With DFT (r2SCAN), we obtain for Mn3Co2RuAs3 (space group Amm2) a volumetric mass density of 8.18 g cm⁻³, a decomposition energy (negative if stable) of 46 meV atom⁻¹, a cohesive energy E_c of 4.08 eV/atom and a DOS at E_F of 0.48 per eV per atom.

With DFT (r2SCAN), we obtain for BaAl12O19 (space group P63mc) a volumetric mass density of 4.24 g cm⁻³, a decomposition energy (negative if stable) of 11 meV atom⁻¹ and a cohesive energy E_c of 6.41 eV/atom. In the lab, BaAl12O19 (P63/mmc) shows a density of 3.64 g/cm³ (293 K).

Calculations on NaSn4S8 (space group F-43m) with r2SCAN+rVV10 yield a volumetric mass density of 4.06 g cm⁻³, a decomposition energy (negative if stable) of 71 meV atom⁻¹, a cohesive energy E_c of 3.62 eV/atom and a DOS at E_F of 0.25 per eV per atom.

With DFT (r2SCAN), we obtain for Pd16S7 (space group I-43m) a volumetric mass density of 8.82 g cm⁻³, a decomposition energy (negative if stable) of -3 meV atom⁻¹, a cohesive energy E_c of 4.07 eV/atom and a DOS at E_F of 0.68 per eV per atom.

With r2SCAN+rVV10, we obtain for LiNbO3-type LiTaO3 a volumetric mass density of 7.53 g cm⁻³, a decomposition energy (negative if stable) of -38 meV atom⁻¹ and a cohesive energy E_c of 6.68 eV/atom. As measured, it has a density of 7.454 g/cm³ (trigonal, 298 K, X-ray density).

Calculations on Bi4SeS2 (space group R-3m) with DFT (LDA) yield a volumetric mass density of 8.51 g cm⁻³, a decomposition energy (negative if stable) of 32 meV atom⁻¹ and a DOS at E_F of 0.13 per eV per atom.

With DFT (r2SCAN), we obtain for Sr3P14 (space group P21/c) a volumetric mass density of 2.85 g cm⁻³, a decomposition energy (negative if stable) of 3 meV atom⁻¹ and a cohesive energy E_c of 3.67 eV/atom.

Calculations on Bi3AsTe6 (space group R3m) with DFT (r2SCAN) yield a volumetric mass density of 7.04 g cm⁻³, a decomposition energy (negative if stable) of 26 meV atom⁻¹ and a cohesive energy E_c of 2.51 eV/atom.

With r2SCAN+D4, we obtain for YSe5 (space group Cmcm) a volumetric mass density of 4.82 g cm⁻³, a decomposition energy (negative if stable) of 179 meV atom⁻¹ and a DOS at E_F of 0.54 per eV per atom.

Calculations on Hf5Al3N (space group P63/mcm) with DFT (r2SCAN) yield a volumetric mass density of 10.33 g cm⁻³, a decomposition energy (negative if stable) of 50 meV atom⁻¹, a cohesive energy E_c of 6.01 eV/atom and a DOS at E_F of 0.56 per eV per atom.

Calculations on Sr3Pt3Si (space group C2/m) with DFT (r2SCAN) yield a volumetric mass density of 8.29 g cm⁻³, a decomposition energy (negative if stable) of 53 meV atom⁻¹, a cohesive energy E_c of 4.80 eV/atom and a DOS at E_F of 0.36 per eV per atom.

Calculations on Rb3BiO3 (space group P213) with r2SCAN+rVV10 yield a volumetric mass density of 5.23 g cm⁻³, a decomposition energy (negative if stable) of -96 meV atom⁻¹ and a cohesive energy E_c of 3.46 eV/atom.

With DFT (r2SCAN), we obtain for ScCr(BO3)2 (space group R-3) a volumetric mass density of 3.82 g cm⁻³, a decomposition energy (negative if stable) of 3 meV atom⁻¹ and a cohesive energy E_c of 6.59 eV/atom.

Calculations on Hg2GeSiAs4 (space group I-4) with r2SCAN+rVV10 yield a volumetric mass density of 6.82 g cm⁻³, a decomposition energy (negative if stable) of 47 meV atom⁻¹, a cohesive energy E_c of 2.84 eV/atom and a DOS at E_F of 0.00 per eV per atom.

With r2SCAN+rVV10, we obtain for InGeTe3 (space group P-31m) a volumetric mass density of 5.90 g cm⁻³, a decomposition energy (negative if stable) of -24 meV atom⁻¹ and a cohesive energy E_c of 3.09 eV/atom.

Calculations on La2ZnO4 (space group P42/ncm) with DFT (r2SCAN) yield a volumetric mass density of 6.87 g cm⁻³, a decomposition energy (negative if stable) of 55 meV atom⁻¹ and a cohesive energy E_c of 6.00 eV/atom.